Computed values

crystal; symmetry; case; theory; remark; result
4H-silicon carbide; P6₃mc; F at the C position next to vanadium at the Si position, 4H polytype, charge -1, spin 3/2, on the hexagonal site of Si and the quasi-cubic site of C, about Cs symmetry, nucleus: Si with 4 C at 1.84 to 1.91 Å, 3.08 Å from the atom with the most spin, mean of 2 alike; DD-PBE0 on HSE06 geometries; the isotropic part lacks core polarization; "isotropic ²⁹Si hyperfine coupling a -14.1 MHz; axial ²⁹Si hyperfine coupling b (A∥ = a + 2b) -0.38 MHz"
reaction Rh(hfac)(CO)2* + H* → Rh(CO)2* + Hhfac* on Rh(100); -; Hhfac: hexafluoroacetylacetone (enol), hfac: hexafluoroacetylacetonate; RPBE//rev-vdW-DF2; -; activation barrier from the separately adsorbed reactants 1.47 eV
bare cubic TaN(100), distorted; -; "C atom (bonded to 2 H, N and C; one of 4 alike) of intact adsorbed Zr(NEtMe)4, coverage 0.65 per nm²"; r2SCAN on r2SCAN+rVV10 geometries; "the thin slab distorts; the surface is metastable, as it has a lower form"; "Bader charge of C (ground state) 0.34 e; range of the initial-state C 1s shifts over the like atoms (highest less lowest) 0.38 eV"
hydrogen transfer from adsorbed SiHF₃ to the Si-terminated HfSi(210) surface (b < c < a setting) to form adsorbed SiF₃; -; -; RPBE//rev-vdW-DF2; -; "activation barrier from the adsorbed reactant 0.14 eV; energy of the transition state relative to the gas-phase reactant -0.18 eV"
amorphous SiO₂ surface carrying 4.1 × 10¹⁴ OH/cm²; -; "band of the antisymmetric N-C stretch of CH3 bonded to N (mixed with the antisymmetric Si-O stretch of O bonded to two Si; the lower in wavenumber of 2 such; one mode per cell) at the reacting site after the step O-H* + SiMe2(NMe2)2 → O-SiMe(NMe2)2* + CH4, 1.5 nm² surface cell"; rev-vdW-DF2; "one small patch, and a learned potential made the glass; the product may have lower forms"; mean length of the stretching bonds 1.478 Å
gaseous LaEt2(OH); -; name: diethyl(hydroxo)lanthanum; ωB97M-V//ωB97X-D3(BJ); -; "La 6s share of the extra electron's orbital in the relaxed anion 44 %; La 5d share of the extra electron's orbital in the relaxed anion 20 %; share of the extra electron's orbital in the relaxed anion that lies outside the free atoms' occupied shells 33 %; root-mean-square radius of the extra electron's orbital in the relaxed anion 3.3 Å"
amorphous Ga-Zn mixed oxide with a molar Ga-to-Zn ratio of 2:1; -; "O atom (bonded to 2 Ga and 1 Zn; 3.50 Å from the defect) at an O vacancy holding two H (charge 0; as two H on metals; the missing O was bonded to 2 Ga and 1 Zn; nearest metals Ga at 2.0 Å, Zn at 2.0 Å, Ga at 2.3 Å, Ga at 3.2 Å and Ga at 3.2 Å)"; HSE06 on r2SCAN geometries; "such values missed their lab check; a learned potential made the glass; the sign means little, as η is near 1"; quadrupole coupling C_Q of ¹⁷O -5.41 MHz
the reaction Ti(CH3)2Cp2(g) + 11 AlH3(N(CH3)3)(g) → Al3Ti(s) + AlCp(g) + 7 AlH2(CH3)(g) + 11 N(CH3)3(g) + 9/2 H2(g); -; -; ωB97M(2) with measured sublimation enthalpies and rev-vdW-DF2's formation energy of the solid; the same calculation in ωB97M-V missed its lab check; reaction enthalpy at 298 K 5.82 eV
wurtzite beryllia; -; C at the Be position (C_Be), q = -2, C relaxed off-site to a vacancy–interstitial-like geometry, no electron–phonon scattering, defect density 1e20 cm⁻³; PBEsol (partly with r2SCAN force constants) + T-matrix and Boltzmann transport; "the same calculation in r2SCAN missed its lab check on dopants that give free carriers; the defect's scattering is probably a little low"; "mean phonon-defect scattering rate from the force-constant change alone (3 THz) 5.3 ns⁻¹; mean phonon-defect scattering rate from the force-constant change alone (4 THz) 26 ns⁻¹; mean phonon-defect scattering rate from the force-constant change alone (6 THz) 250 ns⁻¹; mean phonon-defect scattering rate from the force-constant change alone (8 THz) 210 ns⁻¹; mean phonon-defect scattering rate from the force-constant change alone (12 THz) 200 ns⁻¹; mean phonon-defect scattering rate from the force-constant change alone (16 THz) 190 ns⁻¹"
hydroxylated β-Ga₂O₃(010) (5.8 terminal OH/nm², 5.8 bridging OH/nm²); -; "surface Ga atom (bonded to 5 O, and to O of the adsorbate; 1.7 Å below the adsorbate-free surface's top heavy atom) beside the adsorbed product of the step O-H* + AlMe2(OiPr) → O-AlMe(OiPr)* + CH4, areal coverage of 0.73 per square nanometer"; PBEsol ΔSCF on r2SCAN+rVV10 geometries; "its lab check passed, but had no case like this; its calibration, in a metal, may not carry over; the product may have lower forms"; core-level Ga 2p3/2 binding energy (from the vacuum level of the adsorbate-free surface, calibrated to one measured line) 1122.27 eV
initially clean NbN(100) with 2.6 nm⁻² of N replaced, each by 3 Cl; -; 0.78 nm² supercell; rev-vdW-DF2//r2SCAN+rVV10; -; "work function 6.00 eV; change in work function from the unmodified surface 2.44 eV"
SiH3SiHSiH3 adsorbed on Si-terminated tetragonal MoSi2(112) precovered with 3.6 (Cp) per nm²; -; supercell area of 1.65 nm²; RPBE//rev-vdW-DF2; "the same calculation in rev-vdW-DF2 missed its lab check on clean surfaces; the layer rearranges into a higher form than its reference, and a lower one may exist; the search may have missed a lower arrangement of the layer"; formation energy (against SiH4(g) and H2(g)) 1.82 eV